Computed values

When N$_{3}$NbSr$_{2}$ [C2/c, No. 15] is calculated with r2SCAN meta-GGA, the electron effective mass at 4° from the normal to the bc plane is 1.1 m₀, the effective mass of electrons along the crystallographic b axis is 4.0 m₀ and the m$_{e}$* (4° from [001]) is 4.2 m₀.